Relaxed structures from a DFT study of Hf on Ge's site next to Hf on Ge's site in GeO2 (P3121)

They can include metastable forms, forms that only their symmetry keeps from distorting, and reference structures, such as a clean host or a free molecule. Many lattices were held, and may come from another functional. Learned potentials proposed many of the starting structures, and made any amorphous part.

A supercell with the defect (40 Ge, 2 Hf and 84 O atoms, charge +1, net moment 1 μB), relaxed in HSE06:
126
Lattice="-2.4936 4.3191 -11.3491 12.4682 -4.3191 0 -9.9746 -8.6383 0" pbc="T T T"
Ge -6.127 -1.984 -11.347
Ge -1.084 -1.975 -11.33
Ge 3.847 -1.977 -11.304
O -4.245 -4.654 -10.858
O -6.764 -0.429 -10.88
O -9.019 -4.767 -10.81
O 0.809 -4.815 -10.759
O -1.731 -0.46 -10.766
O 3.231 -0.433 -10.812
O 8.227 -0.186 -10.65
Hf -2.903 2.763 -10.734
O 1.152 -7.595 -10.172
O -3.882 -7.203 -9.96
O 3.672 -3.065 -9.953
O -1.217 -3.046 -9.963
O 1.213 1.267 -10.032
O -6.232 -2.989 -9.929
O -3.62 1.236 -9.773
Ge -10.116 -4.367 -9.538
Ge 4.736 -4.351 -9.477
Ge -5.229 -4.328 -9.453
Ge 2.224 -0.027 -9.452
Ge -0.215 -4.355 -9.428
Ge 7.098 0.156 -9.369
Ge -2.699 -0.173 -9.348
O -1.297 2.923 -9.129
O 3.749 -5.686 -8.955
O -6.287 -5.617 -8.959
O -1.268 -5.64 -8.925
O -3.705 -1.473 -8.853
O 1.205 -1.328 -8.923
O 6.146 -1.236 -8.945
O -9.341 -3.911 -8.068
O 0.769 -3.939 -8.053
O 5.774 -3.907 -8.15
O 3.192 0.422 -8.079
O -1.877 -8.161 -7.971
O -4.232 -4.026 -8.049
O -1.648 0.313 -8.031
Ge -6.136 -6.683 -7.586
Ge 3.84 -6.711 -7.552
Ge 6.347 -2.356 -7.619
Ge -1.142 1.91 -7.609
Ge -1.175 -6.641 -7.502
Ge -3.615 -2.518 -7.454
Ge 1.372 -2.39 -7.548
O 0.519 1.858 -7.151
O -4.5 -6.966 -7.065
O 8.003 -2.535 -7.118
O 0.473 -6.901 -7.025
O -7.011 -2.696 -7.008
O 3.019 -2.597 -7.039
O -1.988 -2.723 -6.881
O 0.485 -10.26 -6.333
O -6.976 -5.998 -6.217
O -2.029 -5.952 -6.155
O 2.984 -6.01 -6.213
O 5.545 -1.758 -6.199
O 0.513 -1.724 -6.187
O -4.506 -1.802 -6.148
Ge -3.674 -6.27 -5.696
Ge -8.622 -6.211 -5.717
Ge 1.347 -6.224 -5.678
Ge 3.898 -1.934 -5.688
Ge 8.828 -1.853 -5.748
Ge 6.314 -6.336 -5.644
Ge -1.101 -1.939 -5.597
O -1.732 -8.963 -5.179
O 3.228 -9.008 -5.162
O -4.371 -4.753 -5.226
O 5.713 -4.773 -5.195
O 0.724 -4.678 -5.173
O -1.695 -0.354 -5.198
O 3.369 -0.341 -5.229
O -8.768 -7.355 -4.41
O 8.733 -2.924 -4.377
O -3.772 -7.295 -4.29
O 1.233 -7.261 -4.284
O 3.772 -2.988 -4.304
O -6.286 -3.037 -4.235
O -1.177 -2.896 -4.113
Ge 9.761 -4.214 -3.855
Ge 2.308 0.039 -3.903
Ge -2.723 -8.585 -3.789
Ge 2.247 -8.579 -3.784
Ge -5.285 -4.389 -3.79
Ge 4.793 -4.299 -3.792
Ge -0.138 -4.26 -3.722
O 1.409 -1.389 -3.489
O 1.199 -9.878 -3.294
O 8.849 -5.563 -3.284
O 6.254 -1.269 -3.27
O -6.321 -5.669 -3.24
O 3.752 -5.576 -3.238
O -1.215 -5.502 -3.173
O -4.17 -4.035 -2.503
O 5.873 -3.912 -2.478
O -6.77 -8.252 -2.446
O -1.717 -8.165 -2.432
O 3.242 -8.193 -2.409
O 0.935 -3.874 -2.404
O 10.724 -3.841 -2.441
Ge 1.672 -2.334 -2.055
Ge 1.34 -10.931 -1.914
Ge -6.118 -6.745 -1.883
Ge 3.892 -6.667 -1.89
Ge -1.104 -6.647 -1.863
Ge 6.455 -2.371 -1.936
Hf -3.34 -2.452 -1.827
O 2.995 -11.177 -1.452
O 3.293 -2.623 -1.494
O -4.48 -6.994 -1.359
O 5.522 -6.934 -1.357
O 8.11 -2.556 -1.435
O 0.527 -6.922 -1.343
O -1.473 -2.609 -0.894
O 0.942 -1.464 -0.747
O -4.298 -10.414 -0.488
O 0.541 -10.298 -0.498
O -6.956 -6.14 -0.477
O -2.003 -5.995 -0.516
O 3.042 -6.038 -0.501
O 7.989 -6.115 -0.448
Ge 3.846 -10.648 -0.038
Ge -1.118 -10.511 -0.014
Ge 4.021 -1.997 -0.034
